Task: estimate the PBEsol result for SiGe3As4O2 [P1].
Answer: average Ge nearest-neighbor distance 1.828 Å

Q: What does PBE give for SnGe4Si4C3 [Cm]?
A: The average Ge nearest-neighbor distance is 2.116 Å and the average Sn nearest-neighbor distance is 2.192 Å.